Computed values

crystal  space group  case  functional  remark  result
Ru4RhAl5  -  (110)-cut slab, ~9 Å thick ({310} of the parent cubic lattice), outermost Al replaced by Pt  r2SCAN  -  DOS near EF (about ±0.2 eV) 0.919 states/eV per atom
Fe2Pd7  Fmmm  (010) surface plane, film thickness 11.3 Å  HSEsol  -  DOS near EF (about ±0.2 eV) 0.338 states/eV per atom; spin polarization near the Fermi level -36.24 %; highest spin moment of any atom 3.820 μ_B
Co3Cu4  I4mm  (100) surface, 5.0 Å film  PBEsol  doubtful: the cells may differ in a second way, such as a distortion that only some of them made, so their differences needn't come from the stated change  DOS near EF (about ±0.2 eV) 0.873 states/eV per atom; spin polarization near the Fermi level -56.86 %
BaPtGa3  -  (100)-cut slab, ~11 Å thick, outermost Ga replaced by Ge  HSE06  -  DOS near EF (about ±0.2 eV) 0.438 states/eV per atom
NbW  Cmmm  (010) surface, 6.8 Å film  HSE06  -  DOS near EF (about ±0.2 eV) 0.729 states/eV per atom
InSn  I41/amd  -  PBEsol  doubtful  DOS near EF (about ±0.2 eV) 0.465 states/eV per atom
BaPt2GeBi  P21/m  -  HISS+SOC  -  DOS near EF (about ±0.2 eV) 0.236 states/eV per atom
Nb2MoGa2  P4/mbm  -  PBEsol  -  DOS near EF (about ±0.2 eV) 0.358 states/eV per atom
Sr2Sc2Bi2S  I4/mmm  (100) surface plane, film thickness 4.9 Å  r2SCAN  -  DOS near EF (about ±0.2 eV) 1.199 states/eV per atom
Ti4Al5  I4/mmm  (110) surface plane, film thickness 18.3 Å  r2SCAN  -  DOS near EF (about ±0.2 eV) 0.833 states/eV per atom
La3Pt2NiSn3  P-62m  (10-10) surface plane, film thickness 6.6 Å  PBEsol  -  DOS near EF (about ±0.2 eV) 0.877 states/eV per atom
Pd3Au3Ag  P63/m  (10-10) surface, 12.9 Å film  PBEsol  -  DOS near EF (about ±0.2 eV) 0.723 states/eV per atom
Sn4SbP2  R-3m  (10-11) surface, 10.5 Å film  r2SCAN  -  DOS near EF (about ±0.2 eV) 0.365 states/eV per atom
ScNbRuRh  F-43m  (110) surface plane, film thickness 11.2 Å  r2SCAN+D3(BJ)-ATM  -  DOS near EF (about ±0.2 eV) 0.635 states/eV per atom
MnRu5Ga4  P4/mmm  -  r2SCAN  -  DOS near EF (about ±0.2 eV) 0.654 states/eV per atom; spin polarization near the Fermi level 31.73 %; highest spin moment of any atom 3.273 μ_B
Cu2AsSe2S  Cmc21  (010) surface, 3.7 Å film  HSE12  doubtful  DOS near EF (about ±0.2 eV) 0.323 states/eV per atom
Au2GeBi2  P-1  (001) surface, 9.0 Å film  HSE12s  -  DOS near EF (about ±0.2 eV) 0.391 states/eV per atom
Al2B3As3Sb2  Imm2  -  OFR2  -  DOS near EF (about ±0.2 eV) 0.063 states/eV per atom
CoNiGe  P-62m  (10-10) surface plane, film thickness 5.7 Å  r2SCAN  -  DOS near EF (about ±0.2 eV) 0.664 states/eV per atom; spin polarization near the Fermi level -35.68 %; highest spin moment of any atom 1.702 μ_B
Nb4Rh  R-3m  (10-11) surface plane, film thickness 11.4 Å  HSE06  -  DOS near EF (about ±0.2 eV) 0.769 states/eV per atom
AuSn5P4  I4/mmm  -  HSE06  -  DOS near EF (about ±0.2 eV) 0.349 states/eV per atom
Ba2Mg6In  C2/m  (100) surface plane, film thickness 21.2 Å  HSE06  doubtful  DOS near EF (about ±0.2 eV) 0.499 states/eV per atom
TaRh2  Cmcm  (001) surface, 5.8 Å film  HSE06  -  DOS near EF (about ±0.2 eV) 0.556 states/eV per atom
Rb2TcBr2I4  C2/m  (001) surface, 12.6 Å film  r2SCAN  -  DOS near EF (about ±0.2 eV) 1.375 states/eV per atom